Simulation summary

| crystal | symmetry | functional | CBM effective mass [mₑ] |
|---|---|---|---|
| KBaSeI | P4/mmm | rMS-RPBEl | 0.51 |